r2SCAN meta-GGA run on tetragonal CrMnFeGa (space group No. 119) finished: total magnetic moment per atom = 0.54 μB/atom
r2SCAN meta-GGA run on tetragonal Mg2RhAl4Ge2 (space group No. 139) finished: average QTAIM atomic volume of Mg = 6.9 Å³, average QTAIM atomic volume of Rh = 37.2 Å³, average QTAIM atomic volume of Al = 8.4 Å³, average QTAIM atomic volume of Ge = 37.8 Å³